Computed values

Compound & System & Functional & Remark & Stable net charge throughout the forbidden gap of the 4H polytype of SiC [e] \\
\hline
near-interface oxygen vacancy at SiO2/4H-SiC(11-20) & 3.9 Å from interface 1 in a-SiO2, coordinated by 2 Si & TASK & one site in one model; shallow levels aren't counted & 0.00 \\
C dangling bond (backed by three Si) with N in place of the C near the interface of Al2O3 on 4H-SiC(0001) & in the 4H-SiC, 1.1 Å away from interface 2 with Al2O3, C face (000-1) & HSE06 hybrid DFT & one site in one model; shallow levels aren't counted & 0.00 \\